{"formula": "SrP15", "sg": "P-1", "case": "(1-10) surface, ending in half a plane of Sr over P", "xc": "r2SCAN+rVV10", "WF [eV]": 2.73}
{"formula": "BiAl(BO3)2", "sg": "C2", "case": "(001) surface, ending in half a plane of Bi over O, from the bulk band edges", "xc": "r²SCAN", "conduction band minimum below the vacuum level [eV]": 1.06}
{"formula": "Sr2Hf3O8", "sg": "C2/m", "case": "La on Sr's site, in the growth that favours it most", "xc": "r2SCAN with HSE06 band edges", "remark": "further charges may be stable", "formation energy for EF in the middle of the band gap [eV]": -1.74}
{"formula": "YScAl4", "sg": "F-43m", "case": "(100) surface, ending in 2 Al over Y", "xc": "r²SCAN", "WF [eV]": 4.15}
{"formula": "C26H28CdN4O8(10-1) slab", "sg": "P-1", "case": "top layer H (out of HO), then H (out of CH3), C, CH, C (out of CH), H (out of CH), C, CH2 (out of CH3), O, H, CH, O (out of HO) and CH4N", "xc": "r2SCAN+rVV10", "E_surf [J m-2]": 0.14}
{"formula": "rock-salt SrTe", "case": "Te diffusion via vacancies, q=+2", "xc": "CCSD(T) embedded in RPA+", "remark": "not checked against measurements", "migration barrier for a nearest-neighbor hop of 4.74 Å [eV]": 1.76}
{"formula": "YTa0.65Nb0.35O4", "sg": "C2/c", "case": "random mixed crystal", "xc": "r²SCAN", "energy of mixing [meV atom⁻¹]": 0.3, "regular-solution coefficient of the mixing energy [eV per shared site]": 0.007, "crystal density [g cm⁻³]": 6.83, "departure of the cell volume from Vegard's law (positive if larger) [%]": 0.0}
{"formula": "MgCdTe2(10-1) slab", "sg": "Pm", "case": "top layer a half layer of Cd, then 2 Te, from the bulk band edges", "xc": "HSE", "conduction band minimum below the vacuum level [eV]": 3.81}
{"formula": "Ti3GeO8", "sg": "C222", "case": "interstitial Ti", "xc": "DD-RSH-CAM", "(4+/3+) defect level above the top of the valence band [eV]": 3.92, "(4+/3+) defect level below the bottom of the conduction band [eV]": 1.16, "(3+/2+) defect level above the top of the valence band [eV]": 4.49, "(3+/2+) defect level below the bottom of the conduction band [eV]": 0.59}
{"formula": "W0.25Ta0.75", "sg": "Im-3m", "case": "random mixed crystal", "xc": "r²SCAN", "mean nearest-neighbour Ta–Ta distance [Å]": 2.85, "average Ta–W nearest-neighbor distance [Å]": 2.81, "mean nearest-neighbour W–W distance [Å]": 2.77}
{"formula": "zircon-type HfSiO4", "case": "Al-Al pair (Al_Si–Al_Si)", "xc": "HSE", "remark": "the host may rearrange around Al_Si–Al_Si(+2); the host may rearrange around Al_Si–Al_Si(+1)", "(2+/1+) defect level above the top of the valence band [eV]": 0.01, "(2+/1+) defect level below the bottom of the conduction band [eV]": 7.23}
{"formula": "perovskite InCrO3", "case": "neutral O monovacancy, O-rich chemical potential, lattice site 4c, frac. coords. [0.44, 0.25, 0.63]", "xc": "r2SCAN+U", "defect formation energy [eV]": 4.88}